{"formula": "S-substituted monoclinic HfO2(-111) (6.9 S/nm² on O sites, starting from the bare surface)", "case": "recoil ejection of HfS from the surface, collective kick of the HfS unit (shared ligands in) along the surface normal, outward, 4 Hf–S and 1 S–Hf bonds to the surface, Hf at −1.21 Å relative to the highest atom, 1.31 nm² cell, 0 K, one 16.34 eV trajectory", "xc": "r²SCAN molecular dynamics", "net potential-energy increase ΔEp after 120.43 fs [eV]": 10.00, "net potential-energy increase ΔEp after 147.43 fs [eV]": 11.67, "net potential-energy increase ΔEp after 183.43 fs [eV]": 11.58, "net potential-energy increase ΔEp after 234.12 fs [eV]": 11.84, "net potential-energy increase ΔEp after 297.11 fs [eV]": 12.67, "net potential-energy increase ΔEp after 360.11 fs [eV]": 12.46}